Computed values

GGA-PBEsol run on K2SBr6 (Fm-3m, cubic) finished: Poisson's ratio (Voigt–Reuss–Hill average) = 0.292, polycrystalline longitudinal sound velocity = 2.662 km/s, S-wave velocity of the polycrystalline material = 1.443 km/s, Debye temperature (elastic) = 155.5 K
EV93 run on Ta3O7F(010) surface (Cmmm, orthorhombic), 10.7 Å slab finished: computed E_g^dir = 2.845 eV